Within r2SCAN+rVV10//rev-vdW-DF2, the reaction cyclo[CH(SiCl3)CHCHCHCH]* → cyclo[CH(SiCl2)CHCHCHCH]* + Cl* on Si-terminated C49-TiSi2(021) (axes a < c < b) (remark: the same calculation in rev-vdW-DF2 missed its lab check; DFT didn't follow the whole path) is found to have an activation barrier relative to the adsorbed reactant of 0.76 eV and a transition-state energy relative to the gas-phase reactant of -0.61 eV. A vacancy on the O sublattice of monoclinic hafnia (fourfold-coordinated O site, +2 charge state, free-carrier scattering neglected, directionally averaged) was studied in PBEsol (partly with r2SCAN force constants) + T-matrix and Boltzmann transport (remark: the same calculation in r2SCAN missed its lab check on dopants that give free carriers; the defect's scattering is probably a little low; the host's anharmonic force constants fit less well than usual; a lower structure may have been missed; this charge state may not be the stable one), where its lattice thermal conductivity κL (300 K, 1e17 defects/cm³) equals 13.1 W/m·K, its lattice thermal conductivity at 300 K for a defect concentration of 1 × 10¹⁸ cm⁻³ equals 13.1 W/m·K, its phononic thermal conductivity at 300 K with 1 × 10¹⁹ defects per cubic centimetre equals 12.7 W/m·K, its lattice thermal conductivity (LTC) with 1 × 10^20 defects/cm^3 at T = 300 K equals 10.3 W/m·K and its lattice thermal conductivity at 300 K for a defect concentration of 1 × 10²¹ cm⁻³ equals 5.44 W/m·K. An O atom (bonded to 2 In and 1 Ga; 2.94 Å from the defect) at interstitial H (charge -1; as a hydroxyl; nearest metals In at 2.6 Å, In at 2.8 Å, In at 2.9 Å, Ga at 3.0 Å and In at 3.1 Å) in amorphous In-Ga-Zn oxide (In:Ga:Zn = 2:2:1) was studied in DFT-r2SCAN (remark: not checked against measurements; a learned potential made the glass; the structure isn't a minimum in HSE06; metals trap two of the electrons, and in HSE06 such forms are almost never as stable as charge +1; includes a lasting rearrangement of the glass; without the cell's charged background, about 0.2 eV higher per unit of positive charge; with the core hole its sign may differ), where its initial-state O 1s binding energy relative to the average for oxygen in the defect-free film equals -0.29 eV and its O 1s binding energy shift in the initial-state approximation, relative to the same atom without the defect equals -0.13 eV. Within r2SCAN+rVV10, an N dangling bond (backed by two Si and one Ga) near the interface of Si3N4 on the polar faces of Al0.25Ga0.75N (1.4 Å into the amorphous Si3N4 from interface 1, the metal face, (0001), of Al0.25Ga0.75N against Si3N4, total charge 0, reaction: N• + H2 → N-H + H) (remark: one path at one site in one model; not checked against measurements) is found to have a forward reaction barrier of 0.55 eV, a reverse reaction barrier of 0.40 eV and a ΔE = E_final − E_initial of 0.15 eV. Within rev-vdW-DF2//r2SCAN+rVV10, HF adsorbed on Si(100)-(2×1), with one H on each dimer atom (coverage 0.85 per nm², intact) (remark: not checked against measurements) is found to have an adsorption energy E_ads (negative = exothermic) of -0.19 eV. the Cu cluster of 3 atoms on the hydroxylated α-Al₂O₃(0001) surface, with 15.3 bridging OH per nm² (lowest-lying isomer found, unreacted with the support) was studied in rev-vdW-DF2 (remark: the same calculation in r2SCAN+rVV10 missed its lab check; may include a change of the surface itself), where its dissociation energy for loss of one atom as an isolated adatom equals 0.90 eV. acac* + CH₃OH* → Hacac* + CH₃O* on Ru(0001) (Hacac: acetylacetone (enol), acac: acetylacetonate) was studied in r2SCAN+rVV10//rev-vdW-DF2 (remark: not checked against measurements), where its reaction energy with each species adsorbed separately equals -0.10 eV. An inhibitor layer of HCOOH (bound by HCOOH + OH* → CHO2* + H2O) on methylated a-SiO₂ (SiOCH model) with 2.8 Si-CH₃ and 1.4 OH per nm² (surface cell area 1.45 nm²) was studied in optB88-vdW//r2SCAN+rVV10 (remark: r2SCAN+rVV10 missed its lab check on layers' densities and losses; another form might fill its gaps; one patch of a glass that a learned potential made; the full layer is unfavourable at 200 °C and 100 Pa; the slab may have a lower form), where its reaction energy per additional molecule on increasing the coverage from 0.7 to 1.4 nm⁻² equals 0.49 eV. gaseous TiF4(NHMe2) (name: (dimethylamine)tetrafluorotitanium) was studied in ωB97M-V//ωB97X-D3(BJ), where its N 2p AO contribution to the ionized MO (vertical ionization) equals 56 %, its H 1s AO contribution to the ionized MO (vertical ionization) equals 17 %, its C 2p AO contribution to the ionized MO (vertical ionization) equals 9 %, its F 2p AO contribution to the ionized MO (vertical ionization) equals 9 % and its RMS radius of the orbital vacated by vertical ionization equals 1.7 Å. An In atom (bonded to 5 O; 3.41 Å from the defect) at interstitial H (charge -1; as H on metal; nearest metals Zn at 1.7 Å, In at 1.9 Å, In at 3.4 Å, Zn at 3.5 Å and Ga at 3.5 Å) in reduced-density amorphous InGaZnO₄ (ρ = 4.75 g cm⁻³) was studied in HSE06 on r2SCAN geometries (remark: such values missed their lab check, which had only other elements; a learned potential made the glass; usually not the lowest form at this charge; includes a lasting rearrangement of the glass), where its nuclear quadrupole interaction constant C_Q(¹¹⁵In) equals 424 MHz. Within r2SCAN+rVV10, a stack of α-In2Se3-type Ga2Se3 (fourfold side down), α-In2Se3-type Ga2Se3 (fourfold side up) and α-In2Se3-type Ga2Se3 (fourfold side down) (bottom to top) in AbBcA BcAaB AbBcA stacking (sites lettered from the bottom, anions in capitals) (remark: not checked against measurements) is found to have a unit-cell parameter frozen at the single-layer value of 3.776 Å, a magnitude of the electrostatic potential step across a lone α-In2Se3-type Ga2Se3 layer on this lattice of 1.285 V, a binding energy per interface between layers of 16.30 meV/Å^2, an out-of-plane potential difference (top minus bottom, in vacuum) of -1286.4 mV and a 2D polarization Pz (+z upward, normal to the layers) of -11.39 pC/m. a self-supporting (112)-cut sheet of tetragonal anatase (I41/amd) TiO₂ made up of 6 layers of cations (+2% in-plane biaxial strain, unpassivated) was studied in PBEsol on r2SCAN+rVV10 geometries (remark: not checked against measurements; these methods wrongly put other TiO2 phases below rutile), where its energy relative to the bulk rutile (P42/mnm) phase without strain equals 213.2 meV per cation and its energy of the equally strained crystal that it was cut from relative to the bulk rutile (P42/mnm) phase without strain equals -44.2 meV per cation.